Calculated properties

| Formula | System | Theory | Remark | Energy of the proposed path's top relative to the gas-phase reactant [eV] |
|---|---|---|---|---|
| SiBrI$_{3}$* → SiBrI$_{2}$* + I* on Si-terminated ZrSi$_{2}$(021) (c < a < b) | - | optB88-vdW//rev-vdW-DF2 | the same calculation in rev-vdW-DF2 missed its lab check; no saddle, as the path falls straight to the products; the top lies below the separated reactants or products | -1.07 |
| the reaction Si2H6* → SiH3SiH2* + H* on Si-terminated CoSi2(111) precovered with 1.8 PF3 per nm² | 1.12 nm² cell | optB88-vdW//rev-vdW-DF2 | the same calculation in rev-vdW-DF2 missed its lab check on clean surfaces' barriers; the barrier may be far too high, as the top wasn't joined to the reactant; any barrier to entering the layer is left out; no saddle, as the path falls straight to the products | -0.06 |
| IrCl(CO)$_{3}$(ads) → Ir(CO)$_{3}$(ads) + Cl(ads) on Ir(111) at a CH$_{3}$ precoverage of 5.8 nm⁻² | 1.03 nm² of surface per periodic cell | RPBE//rev-vdW-DF2 | no saddle, as the path falls straight to the products | 0.45 |
| the reaction Al(hfac)(CH3)2* → Al(hfac)(CH3)* + CH3* on Al/Cu-terminated θ-CuAl2(101) | hfac: hexafluoroacetylacetonate | RPBE//rev-vdW-DF2 | the barrier may be far too high, as the top wasn't joined to the reactant; no saddle, as the path falls straight to the products | 1.15 |
| reaction Rh(C2H4)2(acac)* → Rh(C2H4)(acac)* + C2H4* on Rh(111) precovered with 7.6 CO per nm² | 1.57 nm² cell, acac: acetylacetonate | rev-vdW-DF2 | this method missed its lab check on clean surfaces' barriers; the barrier may be far too high, as the path may not begin at the reactant's lowest pose; a lower path may have been missed; any barrier to entering the layer is left out; no saddle was found on the path | -1.02 |
| reaction Mo(C6H6)2* → Mo(cyclo[CCHCHCHCHCH])(C6H6)* + H* on Si-terminated tetragonal MoSi2(112) | - | RPBE//rev-vdW-DF2 | the barrier may be too low, as DFT didn't follow the whole path; the barrier may be far too high, as the top wasn't joined to the reactant; no saddle, as the path falls straight to the products | 0.78 |
| reaction Ti(N(CH3)2)3(Cp)* → Ti(cyclo[CCHCHCHCH])(N(CH3)2)3* + H* on Si-terminated C54-TiSi2(111) precovered with 3.3 N(CH3)2 per nm² | 1.82 nm² of surface per periodic cell | RPBE//rev-vdW-DF2 | the barrier may be far too high, as the top wasn't joined to the reactant; no saddle, as the path falls straight to the products | 2.93 |
| SiI$_{3}$N(CH$_{3}$)$_{2}$* dissociation into SiI$_{2}$N(CH$_{3}$)$_{2}$* + I* on ScSi(010) (Sc/Si termination, c < a < b setting) | - | RPBE//rev-vdW-DF2 | it probably has a faster way to split; no saddle, as the path falls straight to the products; a reactant or product has no intact minimum | -0.15 |